Calculated properties

r2SCAN molecular dynamics gives the recoil ejection of Ru from the surface of bare RuAl(110) (kick along the outward normal to the Ru atom, which has 4 Ru-Ru and 6 Ru-Al bonds to the surface and is outermost, 1.00 nm² cell at 0 K, one trajectory after a recoil of 7.863 eV) a rise of the Ru (at 153.13 fs) of 3.54 Å and a rise of the Ru (at 203.77 fs) of 4.03 Å.